{"compound": "CuGe2O5", "space_group": "Pnnm", "method": "DFT (r2SCAN)", "V/N [A^3/atom]": 12.2}
{"compound": "Zn4PF5", "space_group": "P21", "method": "r²SCAN+rVV10", "V/N [A^3/atom]": 13.1}
{"compound": "Hf3O4H4", "space_group": "P2/c, no. 13", "method": "DFT (r2SCAN)", "V/N [A^3/atom]": 8.8}
{"compound": "CoAu2Mo2Te5", "space_group": "P21/m", "method": "r²SCAN+rVV10", "V/N [A^3/atom]": 23.1}
{"compound": "Cu3Si3B2", "space_group": "P1, no. 1", "method": "DFT (r2SCAN)", "V/N [A^3/atom]": 13.4}
{"compound": "In2Sn2O5", "space_group": "P2/c", "method": "r²SCAN+rVV10", "V/N [A^3/atom]": 15.7}
{"compound": "ZrNbMn2FeZn", "space_group": "C2/m", "method": "DFT (r2SCAN)", "V/N [A^3/atom]": 15.2}
{"compound": "Zn3BN3", "space_group": "R3m, no. 160", "method": "DFT (r2SCAN)", "V/N [A^3/atom]": 10.3}
{"compound": "MnZrGeN3", "space_group": "P1, no. 1", "method": "DFT (r2SCAN)", "V/N [A^3/atom]": 11.9}
{"compound": "Ru2Pd3Sb5", "space_group": "Pnma, no. 62", "method": "r²SCAN+rVV10", "V/N [A^3/atom]": 19.5}
{"compound": "Pr2Cd3Sb4", "space_group": "P-3m1, no. 164", "method": "r²SCAN+rVV10", "V/N [A^3/atom]": 30.8}
{"compound": "BaSn2AsN", "space_group": "Pna2_1, no. 33", "method": "DFT (r2SCAN)", "V/N [A^3/atom]": 27.9}
{"compound": "NaAuHfO3", "space_group": "Imma", "method": "DFT (r2SCAN)", "V/N [A^3/atom]": 18.1}
{"compound": "Cu3SiO3", "space_group": "P1", "method": "DFT (r2SCAN)", "V/N [A^3/atom]": 12.8}
{"compound": "SnSF2", "space_group": "P3_121, no. 152", "method": "r²SCAN+rVV10", "V/N [A^3/atom]": 16.9}
{"compound": "Nb3V2Ge", "space_group": "Fd-3m, no. 227", "method": "DFT (r2SCAN)", "V/N [A^3/atom]": 16.1}